We ran r²SCAN on a Ga atom (neighbours O at 1.82, 1.88 and 1.89 Å; H at 1.63 Å; nearest metal Zn at 3.16 Å; 1.63 Å from the defect) at an O vacancy holding one H (charge +1; as H on metal; the missing O was bonded to 2 Ga and 1 Zn; nearest metals Ga at 1.7 Å, Zn at 1.8 Å, Ga at 2.8 Å, Zn at 3.4 Å and Ga at 3.7 Å) in amorphous InGaZnO4 with a low mass density of 5.24 g cm⁻³ (remark: not checked against measurements; a learned potential made the glass; the structure isn't a minimum in HSE06; includes a lasting rearrangement of the glass; without the cell's charged background, about 0.2 eV higher per unit of positive charge; with the core hole its sign may differ) and found that its initial-state Ga 1s core-level shift (CLS) from the mean Ga binding energy in the defect-free film is 0.38 eV and its Ga 1s binding energy shift in the initial-state approximation, relative to the same atom without the defect is 0.52 eV.
We ran r²SCAN on a Ga atom (bonded to 4 O; 3.65 Å from the defect) at an O vacancy holding one H (charge -1; as H on metal; the missing O was bonded to 3 Ga; nearest metals Ga at 2.1 Å, Ga at 2.2 Å, Ga at 2.3 Å, Ga at 3.1 Å and Ga at 3.7 Å) in amorphous In-Ga oxide (In:Ga = 1:5) (remark: not checked against measurements; a learned potential made the glass; metals trap two of the electrons, and in HSE06 such forms are almost never as stable as charge +1; includes a lasting rearrangement of the glass; without the cell's charged background, about 0.2 eV higher per unit of positive charge; with the core hole its sign may differ) and found that its initial-state Ga 1s core-level shift (CLS) from the mean Ga binding energy in the defect-free film is -0.18 eV and its Ga 1s binding energy shift in the initial-state approximation, relative to the same atom without the defect is -0.29 eV.
When a Ga atom (bonded to 4 O; 3.49 Å from the defect) at an O vacancy holding two H (charge +2; as one H on metal and a hydroxyl; the missing O was bonded to 2 In, 1 Ga and 1 Zn; nearest metals Zn at 2.0 Å, Ga at 2.1 Å, In at 2.5 Å, In at 2.9 Å and Ga at 3.2 Å) in amorphous In-Ga-Zn oxide (In:Ga:Zn = 1:2:1) is calculated with r²SCAN (remark: not checked against measurements; a learned potential made the glass; without the cell's charged background, about 0.2 eV higher per unit of positive charge; with the core hole its sign may differ), the initial-state Ga 1s core-level shift (CLS) from the mean Ga binding energy in the defect-free film is -0.45 eV and the Ga 1s binding energy shift in the initial-state approximation, relative to the same atom without the defect is 0.01 eV.
When a Ga atom (bonded to 4 O; 3.96 Å from the defect) at an O vacancy (charge +2; the missing O was bonded to 2 In and 2 Zn; nearest metals In at 2.0 Å, In at 2.2 Å, Zn at 2.7 Å, Zn at 3.2 Å and Zn at 3.7 Å) in a-InGaZnO (In:Ga:Zn = 1:3:2) is calculated with r²SCAN (remark: not checked against measurements; a learned potential made the glass; without the cell's charged background, about 0.2 eV higher per unit of positive charge; with the core hole its sign may differ), the initial-state Ga 1s core-level shift (CLS) from the mean Ga binding energy in the defect-free film is 0.05 eV and the Ga 1s binding energy shift in the initial-state approximation, relative to the same atom without the defect is -0.06 eV.
We ran r²SCAN on a Ga atom (bonded to 5 O; 3.21 Å from the defect) at an O vacancy holding one H (charge +1; as H on metal; the missing O was bonded to 3 Ga; nearest metals Ga at 1.8 Å, Ga at 2.3 Å, Ga at 2.8 Å, Ga at 3.0 Å and Ga at 3.1 Å) in amorphous In-Ga-Zn oxide (In:Ga:Zn = 1:4:1) (remark: not checked against measurements; a learned potential made the glass; without the cell's charged background, about 0.2 eV higher per unit of positive charge; with the core hole its sign may differ) and found that its initial-state Ga 1s core-level shift (CLS) from the mean Ga binding energy in the defect-free film is 0.09 eV and its Ga 1s binding energy shift in the initial-state approximation, relative to the same atom without the defect is 0.00 eV.
We ran r²SCAN on a Ga atom (bonded to 5 O; 3.60 Å from the defect) at an O vacancy holding two H (charge +2; as one H on metal and a hydroxyl; the missing O was bonded to 4 Ga; nearest metals Ga at 1.8 Å, Ga at 2.0 Å, Ga at 2.2 Å, Ga at 2.2 Å and Ga at 3.3 Å) in amorphous In-Ga oxide (In:Ga = 1:2) (remark: not checked against measurements; a learned potential made the glass; without the cell's charged background, about 0.2 eV higher per unit of positive charge; with the core hole its sign may differ) and found that its initial-state Ga 1s core-level shift (CLS) from the mean Ga binding energy in the defect-free film is 0.31 eV and its Ga 1s binding energy shift in the initial-state approximation, relative to the same atom without the defect is 0.29 eV.
When a Ga atom (bonded to 4 O; 3.74 Å from the defect) at interstitial H (charge -1; as a hydroxyl; nearest metals Zn at 2.4 Å, Ga at 2.4 Å, Zn at 2.4 Å, Zn at 2.7 Å and Zn at 2.7 Å) in amorphous Ga-Zn oxide (Ga:Zn = 1:2) is calculated with r²SCAN (remark: not checked against measurements; a learned potential made the glass; metals trap two of the electrons, and in HSE06 such forms are almost never as stable as charge +1; without the cell's charged background, about 0.2 eV higher per unit of positive charge; with the core hole its sign may differ), the initial-state Ga 1s core-level shift (CLS) from the mean Ga binding energy in the defect-free film is -0.32 eV and the Ga 1s binding energy shift in the initial-state approximation, relative to the same atom without the defect is -0.20 eV.
When a Ga atom (neighbours O at 1.79, 1.84 and 1.85 Å; H at 1.63 Å; nearest metal In at 3.11 Å; 1.63 Å from the defect) at an O vacancy holding one H (charge +1; as H on metal; the missing O was bonded to 2 In and 1 Ga; nearest metals Ga at 2.0 Å, In at 2.4 Å, In at 2.7 Å, In at 3.1 Å and In at 3.3 Å) in amorphous In-Ga-Zn oxide (In:Ga:Zn = 10:1:1) is calculated with r²SCAN (remark: not checked against measurements; a learned potential made the glass; without the cell's charged background, about 0.2 eV higher per unit of positive charge; with the core hole its sign may differ), the initial-state Ga 1s core-level shift (CLS) from the mean Ga binding energy in the defect-free film is 0.22 eV and the Ga 1s binding energy shift in the initial-state approximation, relative to the same atom without the defect is 0.37 eV.
We ran r²SCAN on a Ga atom (bonded to 4 O; 2.74 Å from the defect) at interstitial H (charge +1; as a hydroxyl; nearest metals Ga at 2.5 Å, Ga at 2.7 Å, In at 2.7 Å, In at 2.7 Å and Ga at 2.8 Å) in amorphous ternary oxide containing indium and gallium in a mole ratio of 1 to 1 (remark: not checked against measurements; a learned potential made the glass; without the cell's charged background, about 0.2 eV higher per unit of positive charge; with the core hole its sign may differ) and found that its initial-state Ga 1s core-level shift (CLS) from the mean Ga binding energy in the defect-free film is 0.24 eV and its Ga 1s binding energy shift in the initial-state approximation, relative to the same atom without the defect is 0.09 eV.
When a Ga atom (bonded to 4 O; 3.96 Å from the defect) (the higher in shift of 2 such) at an O vacancy holding two H (charge 0; as two H on metals; the missing O was bonded to 3 In and 1 Zn; nearest metals In at 2.1 Å, Zn at 2.3 Å, In at 2.5 Å, In at 2.6 Å and Zn at 3.4 Å) in amorphous In-Ga-Zn oxide (In:Ga:Zn = 1:1:2) is calculated with r²SCAN (remark: not checked against measurements; a learned potential made the glass; includes a lasting rearrangement of the glass; with the core hole its sign may differ), the initial-state Ga 1s core-level shift (CLS) from the mean Ga binding energy in the defect-free film is 0.06 eV and the Ga 1s binding energy shift in the initial-state approximation, relative to the same atom without the defect is -0.01 eV.
When a Ga atom (bonded to 4 O; 3.91 Å from the defect) at interstitial H (charge -1; as a hydroxyl; nearest metals Ga at 2.0 Å, Ga at 2.5 Å, Ga at 2.5 Å, Ga at 3.1 Å and Ga at 3.7 Å) in amorphous-phase Ga2O3 is calculated with r²SCAN (remark: not checked against measurements; a learned potential made the glass; metals trap two of the electrons, and in HSE06 such forms are almost never as stable as charge +1; without the cell's charged background, about 0.2 eV higher per unit of positive charge; with the core hole its sign may differ), the initial-state Ga 1s core-level shift (CLS) from the mean Ga binding energy in the defect-free film is -0.07 eV and the Ga 1s binding energy shift in the initial-state approximation, relative to the same atom without the defect is -0.13 eV.
When a Ga atom (bonded to 4 O; 3.94 Å from the defect) at interstitial H (charge -1; as H on metal; nearest metals Ga at 1.8 Å, In at 2.0 Å, Zn at 2.5 Å, In at 3.1 Å and Ga at 3.2 Å) in a-InGaZnO (In:Ga:Zn = 2:1:1) is calculated with r²SCAN (remark: not checked against measurements; a learned potential made the glass; usually not the lowest form at this charge; without the cell's charged background, about 0.2 eV higher per unit of positive charge; with the core hole its sign may differ), the initial-state Ga 1s core-level shift (CLS) from the mean Ga binding energy in the defect-free film is -0.24 eV and the Ga 1s binding energy shift in the initial-state approximation, relative to the same atom without the defect is 0.07 eV.